Calculated properties

compound	space group	case	functional	remark	result
Ca₂HFCl₂	P-4m2	-	rVV10	-	isotropic shear modulus μ (Hill approximation) 28.04 GPa; Young's modulus (Voigt–Reuss–Hill average) 71.74 GPa; C11 100.5 GPa; C12 31.85 GPa; C13 42.92 GPa; C33 60.73 GPa
Zn₄Cu₄Hf	I4/mmm	(100) surface plane, 16.8 Å thin film	PBEsol	-	D(E) averaged from about 0.2 eV below to about 0.2 eV above E_F 0.373 states/eV per atom
GaNi₂Ca	C2/m	Na atom occupying a Ca lattice site (20-fold site), 1 of 9 replaced	BEEF-vdW	doubtful: it includes the strain energy of another functional's geometry	energy of substitution 1.0 eV
Ag₇Ni	Fm-3m	Cu atom occupying an Ag lattice site (next to 12 Ag), 1 of 28 replaced	vdW-DF-cx	doubtful: it includes the strain energy of another functional's geometry	energy of substitution 0.2 eV
GaCu₂PdSc₄	R-3m	(10-10) surface plane, 6.6 Å thin film	r²SCAN+rVV10	-	D(E) averaged from about 0.2 eV below to about 0.2 eV above E_F 0.672 states/eV per atom
TaMoSi	Ima2	(010) surface, 12.0 Å film	HISS	-	D(E) averaged from about 0.2 eV below to about 0.2 eV above E_F 0.402 states/eV per atom
In₂IrBa	R3m	Sn atom occupying an In lattice site (site 2 of 2), 1 of 16 replaced	PBEsol	-	energy of substitution -0.5 eV
CuCaSrN	Cmcm	-	PET-OMat-S (machine-learned potential)	-	volume 22 Å^3/atom
Fe₃O₄ (triiron tetraoxide)	Fd-3m	W atom occupying a Fe lattice site (4-fold site), 1 of 12 replaced	r²SCAN	-	D(E) averaged from about 0.4 eV below to about 0.4 eV above E_F 0.399 states/eV per atom; spin polarization near the Fermi level -99.97 %; net μ_spin per cell 48 Bohr magnetons; largest atomic spin magnetic moment 3.768 Bohr magnetons
TaPdTe2	P21/c	-	r²SCAN+D3(BJ)	-	average interlayer spacing 7.339 Å
AlLa₃O₆	Cmc2₁	S atom occupying an O lattice site (site 3 of 4), 1 of 24 replaced	RS-DDH	-	calculated widest DOS gap near the Fermi level E_F 6.145 eV; calculated electronic gap between occupied and empty levels 6.145 eV
ZrYPSe	R3m	(11-20) surface plane, 7.5 Å thin film	r²SCAN	-	mean nearest-neighbor separation 2.591 Å; extent of the slab's atomic coordinates along the surface normal 6.069 Å; minimum distance between any two atoms 2.451 Å
ZrNb5Mo10	I41/amd	far pair	r²SCAN+D3(BJ)-ATM	-	D(E) averaged from about 0.4 eV below to about 0.4 eV above E_F 0.603 states/eV per atom; defect pairing energy (negative when pairing is favourable) 0.071 eV
Sn₂CuPdLa	P2₁/m	(100) surface plane, 9.1 Å thin film	mBEEF	-	calculated band gap E_g 0.0 eV
GeSb2Te4	R3m	B substituting for Sb (site 1 of 2), 1 in 8	HSE06	-	calculated widest DOS gap near the Fermi level E_F 0.260 eV; calculated electronic gap between occupied and empty levels 0.260 eV
wurtzite CdTe	P63mc	neutral Cd-on-Te antisite, 36-atom cell	r²SCAN	doubtful: the moment doesn't fit the electron count, so bands are partly filled on this k-mesh	net μ_spin per cell 1.249 Bohr magnetons; largest atomic spin magnetic moment 0.108 Bohr magnetons